Calculated properties

Task: estimate the DFT-HSE06 result for the Li-Sc pair (Li_i–Sc_Hf) in monoclinic hafnium oxide [No. 14] (in its lowest form at each charge) (remark: not checked against measurements).
Answer: change in formation energy at a hydrostatic volume change of -1.5% (charge 0) 38 meV, change in formation energy at a hydrostatic volume change of +1.5% (charge 0) -36 meV, change in formation energy at -2% biaxial strain in the (001) plane (charge 0) 81 meV, change in formation energy at +2% biaxial strain in the (001) plane (charge 0) -78 meV, change in formation energy at -1% strain under uniaxial stress along [100] (charge 0) 36 meV and change in formation energy at +1% strain under uniaxial stress along [100] (charge 0) -36 meV

Task: estimate the rev-vdW-DF2 result for Si3H8(ads) → SiH3SiH2SiH2(ads) + H(ads) on NbSi2(10-12) (Si termination, Br precoverage 6.5 nm⁻²) (1.53 nm² cell) (remark: this method missed its lab check on clean surfaces' barriers; the surface itself rearranges; the layer rearranges into a higher form than its reference, and a lower one may exist; the barrier may be far too high, as the top wasn't joined to the reactant; getting through the layer probably has a higher barrier; no saddle, as the path falls straight to the products).
Answer: energy of the proposed path's top relative to the gas-phase reactant -0.01 eV

Q: What does rev-vdW-DF2 on r²SCAN+rVV10 geometries give for the reaction Hf-O + NH3 → Hf-NH2 + H-O of one molecule with one Hf-O bond in amorphous HfAl2O5 (lowest found in a search over such bonds) (remark: barely checked against measurements; a learned potential made the glass; probably about 0.2 eV too low, to judge by coupled cluster on molecules; the search is unsure in glasses with a metal; the molecule may have easier ways to react; the attacked bond doesn't fully break; a higher saddle may lie on the way)?
A: The transition-state energy (relative to the free gas and the empty glass) is 0.03 eV.

Task: estimate the r²SCAN ΔSCF on r²SCAN+rVV10 geometries result for an O atom (bonded to C, and to Si of the surface) of intact adsorbed acetic acid on bare 4H-SiC(11-20) (coverage 0.93 per nm²) (remark: not checked against measurements; at best metastable, as a reacted form is lower).
Answer: core-level O 1s binding-energy shift (relative to O bonded to C in gaseous AcOH) -1.39 eV, initial-state part of the O 1s shift (relative to O bonded to C in gaseous AcOH) 0.82 eV and final-state (screening) part of the O 1s shift (relative to O bonded to C in gaseous AcOH) -2.21 eV

Task: estimate the transition-state theory on HSE06-D3(BJ)//r²SCAN+rVV10 with a ωB97M-V cluster correction result for the reaction Si-O-H* + LaCp3 → Si-O-La(C5H5)2* + CpH (next cycle's ligand exchange; following O-H* + SiCl4 → O-SiCl3* + HCl and then O-SiCl3* + H2O → O-SiCl2(OH)* + HCl and then O-SiCl2(OH)* + H2O → O-SiCl(OH)2* + HCl and then O-SiCl(OH)2* + H2O → O-Si(OH)3* + HCl; the grafted Si is bonded to one O of the surface) on (101)-oriented alpha-cristobalite SiO2 with a silanol number of 4.9 OH/nm2 (all single silanols) (1.63 nm² cell) (remark: r2SCAN+rVV10 missed its lab check on barriers; the products lie above the transition state).
Answer: log10 of the rate constant of crossing the barrier in s⁻¹ (from the adsorbed state, 100 °C) 3.2, log10 of the rate constant of crossing the barrier in s⁻¹ (from the adsorbed state, 200 °C) 5.3, log10 of the rate constant of crossing the barrier in s⁻¹ (from the adsorbed state, 300 °C) 6.7 and log10 of the rate constant of crossing the barrier in s⁻¹ (from the adsorbed state, 400 °C) 7.7

Task: estimate the HSE06 on r²SCAN geometries result for a Zn atom (bonded to 4 O; 3.51 Å from the defect) at interstitial H (charge -1; as a hydroxyl; nearest metals Zn at 2.3 Å, Zn at 2.3 Å, Ga at 2.4 Å, Zn at 2.4 Å and Zn at 2.6 Å) in amorphous gallium zinc oxide with an atomic Ga:Zn ratio of 1:5 (remark: such values missed their lab check; a learned potential made the glass; it may ionize in a larger cell; metals trap two of the electrons, and in HSE06 such forms are almost never as stable as charge +1).
Answer: quadrupole coupling C_Q of ⁶⁷Zn 16.4 MHz

Task: estimate the DFT-r2SCAN result for an O atom (bonded to 2 Ga and 1 Zn; 2.88 Å from the defect) at an O vacancy (charge +2; the missing O was bonded to 3 Ga; nearest metals Ga at 1.7 Å, Ga at 1.9 Å, Ga at 2.5 Å, Ga at 3.3 Å and Zn at 3.3 Å) in amorphous gallium zinc oxide with an atomic Ga:Zn ratio of 2:1 (remark: not checked against measurements; a learned potential made the glass; includes a lasting rearrangement of the glass; without the cell's charged background, about 0.2 eV higher per unit of positive charge; with the core hole its sign may differ).
Answer: initial-state O 1s binding-energy shift (relative to its element's mean in the defect-free film) -0.28 eV and initial-state O 1s binding-energy shift (relative to the same atom without the defect) -0.01 eV

Task: estimate the B3LYP-D4/C-PCM with no outer waters result for [ScF2(OH)(H2O)3] (solvent: water) (distorted octahedral, singlet).
Answer: O-H bond length of the most positive H 0.971 Å, zero-point energy 227.4 kJ/mol and coordination number of Sc 6

Q: What does transition-state theory with Eckart tunneling on PW6B95-D3(BJ)//ωB97X-D3(BJ) give for the gas-phase oxidative addition Ir(hfac)(CO)2 + HI -> IrH(hfac)I(CO)2 (hfac = hexafluoroacetylacetonate) (hfac: hexafluoroacetylacetonate) (remark: the same calculation in ωB97M-V missed its lab check on rates; may be far slower at low pressure)?
A: The log10 of the rate constant in cm³ molecule⁻¹ s⁻¹ (100 °C, high-pressure limit) is -18.4, the log10 of the rate constant in cm³ molecule⁻¹ s⁻¹ (200 °C, high-pressure limit) is -17.4, the log10 of the rate constant in cm³ molecule⁻¹ s⁻¹ (300 °C, high-pressure limit) is -16.7 and the log10 of the rate constant in cm³ molecule⁻¹ s⁻¹ (400 °C, high-pressure limit) is -16.3.

Q: What does DFT-HSE06 give for C on N's site next to C on N's site in wurtzite AlN [P63mc] (charge +3, spin 1/2, about Cs symmetry, nucleus: N with 5 Al at 1.87 to 2.19 Å, 4.34 Å from the atom with the most spin)?
A: The net p spin on the atom (in its PAW sphere) is 0.010 electrons.

Q: What does RPA+rSE@PBEsol//r²SCAN+rVV10 give for Mo(CO)6(ads) on bare β-phase Si3N4(0001) (coverage 0.67 per nm², intact) (remark: not checked against measurements; the surface is metastable, as it has a lower form; at best metastable, as a reacted form is lower in r2SCAN+rVV10)?
A: The adsorption energy (negative if bound) is -4.88 eV.

Q: What does DFT-PBEsol give for the step edge parallel to [001] between (110) terraces of rhodium [No. 225] (unreconstructed, one layer high, from the vicinal (210) surface with terraces 4.0 Å wide, for the Rh atom with 9 neighbours within 3.20 Å)?
A: The outward displacement from the bulk site (normal to the vicinal surface) is -0.05 Å, the mean change in its bond lengths from the bulk is -1.0 % and the centre of its occupied d states (relative to the Fermi level) is -2.66 eV.

Task: estimate the rev-vdW-DF2 result for Me-amd adsorbed on Ru(10-15) precovered with 23.6 B per nm² (1.69 nm² cell, Me-amd: N,N'-dimethylacetamidinate) (remark: this method missed its lab check on clean surfaces; the search may have missed a lower arrangement of the layer; the clean surface's cell may differ in width).
Answer: change in adsorption energy from the clean surface (positive if weaker) -0.77 eV

Q: What does DFT-r2SCAN give for an O atom (neighbours Zn at 1.95 Å (which has 4 O), Zn at 1.98 Å (4 O), Zn at 2.01 Å (4 O), Zn at 2.02 Å (3 O); 3.26 Å from the defect) at an O vacancy (charge 0; the missing O was bonded to 4 Zn; nearest metals Zn at 1.5 Å, Zn at 1.6 Å, Zn at 1.9 Å, Zn at 2.2 Å and Zn at 3.1 Å) in amorphous Ga-Zn oxide (Ga:Zn = 1:2) (remark: not checked against measurements; a learned potential made the glass; with the core hole its sign may differ)?
A: The initial-state O 1s binding-energy shift (relative to its element's mean in the defect-free film) is 0.01 eV and the initial-state O 1s binding-energy shift (relative to the same atom without the defect) is -0.21 eV.

Task: estimate the DFT-r2SCAN result for polar orthorhombic ZrO2 (space group Pca2_1) with 6.25% of the cations replaced by La and 3.12% of the anions replaced by Cl (stress-free, one quasi-random Zr30La2O62Cl2 cell) (remark: not checked against measurements).
Answer: mean optical permittivity 5.05

Q: What does rev-vdW-DF2 give for AlH2(hfac)* dissociation to AlH2* + hfac* on the (111) face of copper (hfac: hexafluoroacetylacetonate) (remark: this method missed its lab check; DFT didn't follow the whole path)?
A: The energy of the transition state relative to the gas-phase reactant is 0.37 eV.